DFT results

In3GaAs4 [P-43m], Pb substituting for Ga, 1 in 4 by LDA (remark: doubtful: it includes the strain energy of another functional's geometry) → substitution energy 1.20 eV
YBi3Cl12 [Im-3m] by PBEsol → calculated band-gap energy 2.11 eV